DFT results

At the HISS level, Ruᵢ in corundum (Al₂O₃) (M_tot = 1 μ_B at q = +3, M_tot = 0 μ_B at q = +2, metastable state at q = +2) (remark: from an extrapolated curve; such barriers missed their lab check, and real ones can be far lower) shows a classical capture barrier from the configuration-coordinate curves (hole capture at charge +2) of 0.72 eV.
According to DFT-r2SCAN, an O atom (neighbours Zn at 1.94 Å (which has 4 O), Zn at 1.96 Å (3 O), Zn at 2.16 Å (5 O), In at 2.27 Å (6 O); 2.52 Å from the defect) at an O vacancy (charge +2; the missing O was bonded to 1 In and 3 Zn; nearest metals Zn at 2.1 Å, In at 2.2 Å, Zn at 2.3 Å, Zn at 2.4 Å and In at 3.4 Å) in non-crystalline In-Zn oxide of metal composition In:Zn = 1:3 (remark: not checked against measurements; a learned potential made the glass; includes a lasting rearrangement of the glass; without the cell's charged background, about 0.2 eV higher per unit of positive charge; with the core hole its sign may differ) has an initial-state O 1s binding-energy shift (relative to its element's mean in the defect-free film) of 0.18 eV and an initial-state O 1s binding-energy shift (relative to the same atom without the defect) of 0.71 eV.
At the HSE06+D3(BJ) level, the nitrogen vacancy near the interface between hexagonal BN and monolayer MoS₂ (1.8 Å into the h-BN from interface 1, total charge +2, reaction: H in the N vacancy → the vacancy + H on a nearby anion) (remark: one path at one site in one model; more than one step, with one saddle converged; not checked against measurements) shows a forward barrier of 1.39 eV and a reverse barrier of 0.74 eV.
According to transition-state theory on rev-vdW-DF2//r²SCAN+rVV10, the reaction MoCl5 → MoCl4* + Cl* at a full inhibitor layer of 3-hexyne (bound by hexyne + H* → C6H11*; 2.7 per nm²), less one molecule per cell, on amorphous TiO₂ with 4.1 OH per 100 Å² of surface (10 Pa gas pressure, 1.46 nm² cell) (remark: not checked against measurements; an unconfirmed saddle; one patch of a glass that a learned potential made; the product can fall back, so it assumes a further step that takes 1 s; with estimated vibrations) has a log10 of the net rate per site in s⁻¹, ignoring competing reactions (250 °C) of -3.8, a log10 of the net rate per site in s⁻¹, ignoring competing reactions (400 °C) of -6.1 and a log10 of the net rate per site in s⁻¹, ignoring competing reactions (550 °C) of -7.5.
At the transition-state theory on r²SCAN+rVV10 level, the reaction Ru(PhEt)(Et-chd) → Ru(PhEt)* + Et-chd* (Ru(PhEt)(Et-chd) = (1-ethyl-1,4-cyclohexadiene)(ethylbenzene)ruthenium) on bare (100) face of TiN (10 Pa gas pressure, 1.16 nm² cell) (remark: this method missed its lab check on sticking probabilities; a by-product's leaving isn't counted; a lower path may exist; a lower, reacted state exists; crowded by its periodic images; other bonds change too; the saddle may be that of another motion) shows a log10 of the net rate per site in s⁻¹, ignoring competing reactions (150 °C) of -3.4, a log10 of the net rate per site in s⁻¹, ignoring competing reactions (250 °C) of -2.8, a log10 of the net rate per site in s⁻¹, ignoring competing reactions (350 °C) of -2.5 and a log10 of the net rate per site in s⁻¹, ignoring competing reactions (450 °C) of -2.3.
According to RPBE on r²SCAN+rVV10 geometries, one Li atom on free-standing pristine monolayer 1T-PtS2 (remark: the same calculation in r2SCAN+rVV10 missed its lab check) has a binding energy (at its deepest site, against the free atom, positive if bound) of 1.84 eV and an energy relative to the free atom (at the transition state for passing through) of 0.65 eV.
At the LDA on r²SCAN+rVV10 geometries level, a vacuum-separated Hf₀.₅Zr₀.₅O₂ (011) slab containing 8 cation planes and constructed from the non-centrosymmetric orthorhombic structure (space group Pca2_1) (polar axis c, Hf and Zr in alternate planes, with 1 × (O²⁻ added on the positive face and O²⁻ taken off on the negative face) per 37 Å² cell) (remark: not checked against measurements; includes the effect of the field from its faces' net charge; it may have no barrier to the lower form; rough, as the bare film leaves this phase; only metastable) shows an energy change from the bare film (per pair of charges put on the faces, negative if favorable) of 1.831 eV.
At the r²SCAN-D4//ωB97X-D3(BJ) level, the gas-phase DEA reaction e⁻ + CaF → Ca + F⁻ (remark: not checked against measurements) shows a thermochemical threshold energy at 0 K of 2.61 eV.